[PBEsol on r²SCAN geometries] C2 Si1 Ti3 in P6_3/mmc, point defect Al_C (remark: not checked against measurements): solution energy (against bulk Al and diamond) = 5.57 eV
[r²SCAN on r²SCAN+rVV10 geometries] a-SiC:H with 42 at.% H (modeled as Si40C44H60), one Ar atom, lowest-energy solute site in one amorphous cell, centred 2.85 Å from the nearest atom of the solute-free host, minimum solute–host separation r(Ar–H) = 2.86 Å (remark: not checked against measurements; the glass is a bond-switching model): solution energy (from the free gas, negative if bound) = -0.08 eV
[r²SCAN+rVV10] B- and P-doped silica glass with B:P:Si = 3:2:14 (simulated as Si28B6P4O75), one triplet O2 molecule, at the minimum-energy site of one simulation cell, centre 2.84 Å from the closest atom of the guest-free glass, closest contact O···O = 2.87 Å (remark: not checked against measurements; the glass is a bond-switching model; the search can miss sites where the gas takes an electron or reacts): solution energy (from the free gas, negative if bound) = -0.25 eV, zero-point correction to the solution energy = 0.03 eV
[optB86b-vdW on r²SCAN geometries] C1 Ta1 in Fm-3m, point defect Ti_i (remark: not checked against measurements): solution energy (against bulk Ti) = 8.78 eV
[r²SCAN on r²SCAN+rVV10 geometries] hydrogenated a-SiCN containing 21 atom % H (Si46N32C26H28 supercell), one Ne atom, lowest-energy solute site in one amorphous cell, centred 2.34 Å from the nearest atom of the solute-free host, minimum solute–host separation r(Ne–H) = 2.35 Å (remark: not checked against measurements; the glass is a bond-switching model; bonds of the glass change; counted from a lower form of the glass): solution energy (from the free gas, negative if bound) = -0.05 eV
[RPBE on r²SCAN geometries] TiAlN2 in I41/amd, Pt on Ti's site, an ordered alloy (remark: not checked against measurements): solution energy (against bulk Pt and bulk Ti) = 6.38 eV
[r²SCAN] an extra Ga atom in hydrogenated amorphous silicon carbonitride (SiCN:H) with 39% H, charge +2, Fermi level at mid-gap, mean over cells' lowest sites (remark: not checked against measurements; the glass is a bond-switching model; charge or spin leaves the guest in some cells): solution energy (against bulk Ga) = 4.00 eV, solution energy (against a free Ga atom) = 1.16 eV
[rev-vdW-DF2 on r²SCAN+rVV10 geometries] a-SiO2 with a low mass density, one Ar atom, lowest-energy solute site in one amorphous cell, centred 3.37 Å from the nearest atom of the solute-free host, minimum solute–host separation r(Ar–O) = 3.38 Å (remark: not checked against measurements; the glass is a bond-switching model): solution energy (from the free gas, negative if bound) = -0.19 eV
[HSE06 on r²SCAN geometries] an extra Cu atom in amorphous Al3O3N, charge +2, Fermi level at mid-gap, mean over cells' lowest sites (remark: not checked against measurements; a learned potential made the glass; charge or spin leaves the guest in some cells; the glass settled further in some cells): solution energy (against a free Cu atom) = -1.13 eV
[DD-PBE0 on r²SCAN geometries] sp²-bonded amorphous BN with a single Sn interstitial, q = +1, EF = Eg/2 above the VBM, average of the lowest-energy sites of all cells (remark: not checked against measurements; the glass is a bond-switching model; the glass settled further in some cells; charge or spin leaves the guest in some cells; this method may prefer other sites): solution energy (against a free Sn atom) = -2.31 eV
[r²SCAN+rVV10 on rescaled r²SCAN geometries] Al1 Ru1 in Pm-3m, point defect Cl_i, lowest-energy site, Cl coordinated by 2 Al and 4 Ru, Cl from HCl with H2 as by-product (remark: not checked against measurements): solution energy (without zero-point energy) = 5.47 eV, solution energy (with zero-point energy from r2SCAN) = 5.49 eV
[DD-PBE0 on r²SCAN geometries] Ir interstitial in a-HfO2, q = +3, EF = Eg/2 above the VBM, average of the lowest-energy sites of all cells (remark: not checked against measurements; a learned potential made the glass; the glass settled further in some cells): solution energy (against a free Ir atom) = -3.29 eV
[r²SCAN] interstitial Bi atom in OSG (SiCOH) with two methyl groups per three Si atoms, q = -1, EF = Eg/2 above the VBM, average of the lowest-energy sites of all cells (remark: not checked against measurements; the glass is a bond-switching model): solution energy (against bulk Bi) = 4.03 eV, solution energy (against a free Bi atom) = 1.75 eV
[r²SCAN+rVV10 on rescaled r²SCAN geometries] TiAl in P4/mmm, P trapped at a vacancy of Al, P next to 8 Ti and 4 Al, including the vacancy's formation, P taken from P2 gas, removed Al referred to the pure element (remark: not checked against measurements; run without spin, though r2SCAN would give the crystal moments): solution energy (without zero-point energy) = -1.68 eV, solution energy (with zero-point energy from r2SCAN) = -1.67 eV
[r²SCAN+rVV10 on r²SCAN geometries] an extra Ru atom in porous organosilicate glass (SiCOH) with two methyl groups to three Si, charge +1, Fermi level at mid-gap, mean over cells' lowest sites (remark: not checked against measurements; the glass is a bond-switching model): solution energy (against bulk Ru) = 5.02 eV, solution energy (against a free Ru atom) = -1.65 eV
[r²SCAN] Pd in Fm-3m, H–vacancy complex, H coordinated by 3 Pd, vacancy formation energy included, H referenced to gas-phase H2 (remark: not checked against measurements; run without spin, though r2SCAN would give the crystal moments): solution energy (without zero-point energy) = 0.86 eV, solution energy (with zero-point energy) = 0.89 eV
[RPBE on r²SCAN geometries] Al1 Ni1 in Pm-3m, point defect Au_Ni, rich limits from the elemental reference phases or the onset of spontaneous vacancy formation, neglecting secondary compound phases (remark: not checked against measurements): solution energy (Ni-rich, Au from bulk Au) = 1.04 eV, solution energy (Al-rich, Au from bulk Au) = 0.00 eV
[DD-PBE0 on r²SCAN geometries] an extra Li atom in amorphous Ga2O3, charge +1, Fermi level at mid-gap, mean over cells' lowest sites (remark: not checked against measurements; a learned potential made the glass): solution energy (against a free Li atom) = -5.33 eV
[DD-PBE0 on r²SCAN geometries] interstitial Sr atom in OSG (SiCOH) with two methyl groups per three Si atoms, q = +2, EF = Eg/2 above the VBM, average of the lowest-energy sites of all cells (remark: not checked against measurements; the glass is a bond-switching model): solution energy (against a free Sr atom) = -3.97 eV
[RPBE on r²SCAN geometries] TiB2 in P6/mmm, interstitial Ag (remark: not checked against measurements; may not be converged with the cell's size; it pushes an atom of B off its site): solution energy (against bulk Ag) = 11.59 eV
[r²SCAN+rVV10 on r²SCAN geometries] Ir interstitial in hydrogenated amorphous silicon nitride (a-SiN:H, 20 at.% H), q = +2, EF = Eg/2 above the VBM, average of the lowest-energy sites of all cells (remark: not checked against measurements; the glass is a bond-switching model; charge or spin leaves the guest in some cells; the glass settled further in some cells): solution energy (against bulk Ir) = 4.15 eV, solution energy (against a free Ir atom) = -3.43 eV
[PBEsol on r²SCAN geometries] N1 V2 in P-31m, point defect Ru_N, most stable of the symmetry-inequivalent sites, chemical-potential limits from the pure elements or the onset of spontaneous vacancies, other compounds neglected (remark: not checked against measurements): solution energy (V-rich, Ru from bulk Ru) = 3.62 eV, solution energy (N-rich, Ru from bulk Ru) = 6.99 eV
[DD-PBE0 on r²SCAN geometries] Be interstitial in a-SiO2, q = +2, EF = Eg/2 above the VBM, average of the lowest-energy sites of all cells (remark: not checked against measurements; a learned potential made the glass): solution energy (against a free Be atom) = -3.83 eV
[RPBE on rescaled r²SCAN geometries] RhSi in Pnma, B trapped at a vacancy of Rh, B next to 3 Si and 2 Rh, including the vacancy's formation, B taken from B2H6 with release of H2, removed Rh referred to the pure element (remark: not checked against measurements): solution energy (without zero-point energy) = 3.68 eV, solution energy (with zero-point energy from r2SCAN) = 3.35 eV
[rev-vdW-DF2 on r²SCAN+rVV10 geometries] sp²-bonded amorphous phase of BN, one Cl2 molecule, lowest-energy solute site in one amorphous cell, centred 3.04 Å from the nearest atom of the solute-free host, minimum solute–host separation r(Cl–B) = 3.05 Å (remark: not checked against measurements; the glass is a bond-switching model; for the intact gas, which may also react with the glass): solution energy (from the free gas, negative if bound) = -0.63 eV
[rev-vdW-DF2 on r²SCAN+rVV10 geometries] amorphous Al3O3N, one Ar atom, at one cell's lowest site, centred 2.14 Å from the nearest atom of the undisturbed glass, closest contact Ar to Al 2.49 Å (remark: not checked against measurements; a learned potential made the glass; bonds of the glass change): solution energy (from the free gas, negative if bound) = 2.27 eV
[PBE0-D3(BJ) on r²SCAN+rVV10 geometries] amorphous H12Si108 (a-Si:H, 10 at.% H), one NH3 molecule, at the minimum-energy site of one simulation cell, centre 2.58 Å from the closest atom of the guest-free glass, closest contact H···H = 1.88 Å (remark: not checked against measurements; a learned potential made the glass; bonds of the glass change): solution energy (from the free gas, negative if bound) = -1.34 eV
[r²SCAN+rVV10 on r²SCAN geometries] single Zn impurity atom in a bond-switched amorphous SiO2 network at ordinary density, q = +2, EF = Eg/2 above the VBM, average of the lowest-energy sites of all cells (remark: not checked against measurements; the glass is a bond-switching model): solution energy (against bulk Zn) = 2.79 eV, solution energy (against a free Zn atom) = 1.11 eV
[PBEsol on rescaled r²SCAN geometries] Al1 Rh1 in Pm-3m, Cl at a vacancy trap on the Rh sublattice, Cl adjacent to 8 Al and 5 Rh, including the cost of creating the Rh vacancy, relative to gas-phase Cl2 and pure rhodium (remark: not checked against measurements): solution energy (without zero-point energy) = 4.21 eV, solution energy (with zero-point energy from r2SCAN) = 4.22 eV
[optB86b-vdW on r²SCAN geometries] Nb2N in P-31m, interstitial Al (remark: not checked against measurements; it pushes an atom of N off its site): solution energy (against bulk Al) = 4.94 eV
[PBE0-D3(BJ) on r²SCAN+rVV10 geometries] Si27C18O45H54 supercell representing low-k OSG (SiCOH) with 2 terminal methyls per 3 Si, one H2 molecule, at the minimum-energy site of one simulation cell, centre 2.87 Å from the closest atom of the guest-free glass, closest contact H···H = 2.73 Å (remark: not checked against measurements; the glass is a bond-switching model): solution energy (from the free gas, negative if bound) = -0.13 eV
[PBEsol on r²SCAN geometries] C1 Mo1 in P-6m2, point defect Ru_Mo (remark: not checked against measurements): solution energy (against bulk Ru and bulk Mo) = 0.93 eV